Q: What does r2SCAN+rVV10 give for the band of the torsion of OH bonded to Si (mixed with the bend of OH bonded to Hf; one mode per cell) at the reacting site after the step Hf-O-H* + Ti(OMe)4 → Hf-O-Ti(OMe)3* + MeOH (earlier: HfCl4 binds at O-H and loses Cl as HCl, then H2O replaces the grafted group's Cl with OH, releasing HCl (three times)) on hydroxylated α-cristobalite SiO2(101) (single silanols, 4.9 OH/nm²) (in-plane cell area of 1.6 nm²) (remark: such values missed their lab check in r2SCAN+rVV10; the product may have lower forms)?
A: The harmonic frequency is 980 cm^-1 and the harmonic frequency of the deuterated isotopologue (D replacing H) is 713 cm^-1.